DFT results

compound	case	method	remark	result
Ti(CH3CH(CH2)CH3)I3 adsorbed on Al-terminated γ-TiAl(110)	-	r2SCAN+rVV10//rev-vdW-DF2	the same calculation in rev-vdW-DF2 missed its lab check; the slab's lower magnetic state isn't used	energy of formation from Ti(s), CH4(g), HI(g) and H2(g) -3.22 eV
N_O defect in a-In-Zn-O (In/Zn = 1/1)	O site, original bond lengths 1.97 Å (Zn) and 2.17, 2.17, 2.22 Å (In), Fermi energy at the CBM, relative to ½N2 and ½O2	DD-PBE0	a learned potential made the glass; not checked against measurements, and a related check on crystals missed; one site in one model	E_f (q = +1) 5.75 eV; E_f (q = -1) 4.15 eV
cyclo[CH(SiI2)CHCHCHCH] adsorbed on Si/Ti-terminated Ti5Si3(0001)	-	rev-vdW-DF2	this method missed its lab check; the surface itself rearranges; the program warned about an electronic state	reaction energy of formation from gaseous HI, SiH4, CH4 and H2 1.21 eV
O vacancy near the (11-20)-oriented 4H-SiC/SiO2 interface	4.7 Å into the amorphous SiO2 from interface 2, at a site bonded to 2 Si, Fermi level at the VBM of 4H-SiC, against O2 molecules	r²SCAN	one site in one model; not checked against measurements	E_f (q = +1) 5.75 eV; E_f (q = 0) 5.44 eV
CH2CC/PtSi(011), Si-terminated, axes b < a < c	-	RPBE//rev-vdW-DF2	the same calculation in rev-vdW-DF2 missed its lab check	reaction energy of formation from gaseous CH4 and gaseous H2 4.77 eV
CCHCHCHC(C)CHC/Ru(0001)	-	RPBE//rev-vdW-DF2	the same calculation in rev-vdW-DF2 missed its lab check	reaction energy of formation from gaseous CH4 and gaseous H2 10.05 eV
F_O defect in a-In-Zn-O (In/Zn = 5/1)	O site, pre-defect bonds to In of 2.04/2.06/2.08 Å, E_F = E_C, vs. ½F2 and ½O2	DD-PBE0	a learned potential made the glass; not checked against measurements; one site in one model; the ion has left its site, so it's more like an interstitial near a neutral vacancy	E_f (q = -1) -0.31 eV
CHOH on N/Ti-terminated TiN(100)	-	RPBE//rev-vdW-DF2	the same calculation in rev-vdW-DF2 missed its lab check	E_form (ref. CH4(g), H2O(g), H2(g)) 2.91 eV